{"formula": "monoclinic HgZn₂Mg₃O₆(1 0 0) surface", "sg": "C2, monoclinic", "case": "film thickness 9.8 Å", "xc": "PBEsol", "ionisation energy [eV]": 5.90}
{"formula": "gallium monoarsenide (GaAs)", "case": "(1 1 0) slab, film thickness 10.2 Å", "xc": "PBE", "ionisation energy [eV]": 4.91, "experiment": "ionisation energy 5.47 eV (single crystal, (110) face, cleaved surface, photoelectric yield spectra)"}
{"formula": "wolframite-type scandium orthotantalate(0 0 1) surface", "case": "film thickness 10.2 Å", "xc": "PBE", "ionisation energy [eV]": 6.70}
{"formula": "hexagonal indium(II) telluride (InTe)", "sg": "P6̄m2, hexagonal", "case": "two-dimensional crystal, 2-layer", "xc": "PBEsol", "ionisation energy [eV]": 5.11}
{"formula": "orthorhombic AlGaInAs₃(0 1 0) surface", "sg": "Imm2, orthorhombic", "case": "film thickness 8.2 Å", "xc": "PBE+D3", "ionisation energy [eV]": 5.00}
{"formula": "InSc₂N₃", "case": "(001) slab, ~10 Å thick ({110} of the parent cubic lattice), outermost Sc replaced by Y", "xc": "PBEsol", "ionisation energy [eV]": 2.88}
{"formula": "monoclinic ordered WSe₁.₅S₀.₅", "sg": "Cm, monoclinic", "case": "two-dimensional crystal, 2-layer", "xc": "optB86b-vdW", "remark": "doubtful", "ionisation energy [eV]": 5.44}
{"formula": "monoclinic Pb₆S₃SeTe₂(1 1 0) surface", "sg": "P2/m, monoclinic", "case": "film thickness 3.8 Å", "xc": "PBE0@PBE", "ionisation energy [eV]": 5.07}
{"formula": "rhombohedral hafnium nitride iodide (HfNI)", "sg": "R3̄m, rhombohedral", "case": "two-dimensional crystal, 1-layer-thick film", "xc": "PBE+D3(BJ)", "ionisation energy [eV]": 4.97}
{"formula": "trigonal WSSe", "sg": "P3̄m1, trigonal", "case": "two-dimensional crystal, 4-layer", "xc": "r²SCAN+rVV10", "ionisation energy [eV]": 5.87}
{"formula": "CrSiTe3", "case": "neutral Cr-on-Si antisite in a sheet, 30-atom cell", "xc": "r²SCAN", "remark": "doubtful", "ionisation energy [eV]": 5.33}
{"formula": "monoclinic ordered Hf₀.₅Ti₀.₅O₂(1 0 0) surface", "sg": "P2₁, monoclinic", "case": "film thickness 4.9 Å", "xc": "AM05", "ionisation energy [eV]": 7.22}